* Hf6CuBi2 [No. 189]: DFT (r2SCAN) average interband ε₂ between 800 and 2500 nm 26
* LaAg2ZnF8 [No. 2]: DFT (r2SCAN) m(Ag) 0.31 μ_B
* Sc5Cr2C7 [No. 65]: DFT (r2SCAN) magnetization M 0.00 μ_B/atom
* Tutton salt (NH4)2Be2NiF8·6H2O: r2SCAN+U+rVV10 absolute value of the nuclear quadrupole coupling constant of beryllium 0.077 MHz, highest ν_NQR(Be) 0.041 MHz, zz component of the Ni electric-field-gradient tensor in its principal axis system -2.48 ×10²¹ V/m², η of the EFG at Ni 0.12, absolute value of the nuclear quadrupole coupling constant of nickel 9.72 MHz, highest ν_NQR(Ni) 4.87 MHz
* V4Si2CN [No. 164]: DFT (r2SCAN) plasma energy ħω_p 3.97 eV, root-mean-square Fermi velocity 3.20 ×10⁵ m/s, electrical resistivity times electron MFP 11.4 ×10⁻¹⁶ Ω m², lowest plasma frequency ω_p 2.64 eV, max. plasma freq. 4.49 eV, best-axis ρλ 9.04 ×10⁻¹⁶ Ω m²
* Mg2PdZn5 [No. 139]: DFT (r2SCAN) imaginary dielectric function ε_2 (interband only) at 0.5 eV 90, imaginary dielectric function ε_2 (interband only) at 0.75 eV 57, imaginary dielectric function ε_2 (interband only) at 1 eV 47, imaginary dielectric function ε_2 (interband only) at 1.25 eV 39, imaginary dielectric function ε_2 (interband only) at 1.5 eV 29, imaginary dielectric function ε_2 (interband only) at 2 eV 17
* CsBa2SnS4 [Cmcm]: r2SCAN+rVV10 formation energy per atom -1.67 eV atom⁻¹
* In3Ga8Sn [No. 156]: DFT (r2SCAN) DOS at the Fermi level (SOC included) 0.38 per eV per atom
* Sc2Rh3Au3 [No. 47]: DFT (r2SCAN) K_0 173 GPa
* Ti6CSb [No. 148]: DFT (r2SCAN) formation energy per atom -0.46 eV atom⁻¹
* Sc6CrGa2 [No. 189]: DFT (r2SCAN) shortest Sc–Cr bond length 2.77 Å, shortest Sc–Ga bond length 2.92 Å
* NaAcS2 [I41/amd]: hybrid DFT (HSE06) calculated lowest direct bandgap 3.68 eV, calculated E_g^SOC 3.49 eV, calculated minimum direct band gap with spin-orbit coupling 3.53 eV
* LiNb6Cl19 [No. 51]: r2SCAN+rVV10 average QTAIM charge of Li 0.91 e, average QTAIM charge of Nb 1.74 e, average QTAIM charge of Cl -0.60 e
* Ca2Nb2O7 [C2/m]: DFT (r2SCAN) rate of change of the band gap with pressure 23.0 meV/GPa, calculated volume deformation potential of the band gap a_V -2.00 eV, calculated a_V (lowest direct gap) -1.50 eV, bulk modulus 87.1 GPa
* Cs2Li2RhO4 [No. 71]: DFT (r2SCAN) CBM effective mass 16.00 mₑ
* Ti6RhTe2 [No. 189]: DFT (r2SCAN) Bader volume averaged over Ti sites 12.7 Å^3, Bader volume averaged over Rh sites 26.0 Å^3, Bader volume averaged over Te sites 29.0 Å^3
* ScTi3 [Pmmn]: DFT (r2SCAN) plasma energy ħω_p 2.61 eV, root-mean-square Fermi velocity 2.38 ×10⁵ m/s, electrical resistivity times electron MFP 18.4 ×10⁻¹⁶ Ω m², lowest plasma frequency ω_p 2.38 eV, max. plasma freq. 2.76 eV, best-axis ρλ 17.7 ×10⁻¹⁶ Ω m²
* TaCuGa [I4/mmm]: DFT (r2SCAN) occupation n_4p per Ga atom 2.6, barycentre of the filled part of the Ga 4p band referenced to the Fermi energy -3.39 eV
* C7H7BrOS [P212121]: r2SCAN+rVV10 absolute value of the nuclear quadrupole coupling constant of sulfur 32.2 MHz, highest ν_NQR(S) 16.3 MHz, zz component of the Br electric-field-gradient tensor in its principal axis system 73.8 ×10²¹ V/m², η of the EFG at Br 0.08, absolute value of the nuclear quadrupole coupling constant of bromine 551 MHz, highest ν_NQR(Br) 276 MHz
* Ag5AsO6 [No. 12]: DFT (r2SCAN) magnetization M 0.00 μ_B/atom
* Cs4Be3O5 [No. 15]: DFT (r2SCAN) V/N 18.7 Å³ per atom
* Cs2InCmI6 [No. 225]: r2SCAN+rVV10 magnitude of the Cm spin magnetic moment with spin-orbit coupling 6.64 μ_B, total spin magnetic moment with spin-orbit coupling 6.84 μB per formula unit
* (NH4)2Ni(H2P2O7)2·2H2O [No. 2]: r2SCAN+U+rVV10 depth of the opposite-spin VBM below the overall VBM 0.06 eV, width of the fully spin-polarized energy window above the CBM 0.57 eV
* C18H16FNO2 [P21]: r2SCAN+rVV10 effective hole mass parallel to b 9.0 mₑ, m*_h,a 21 mₑ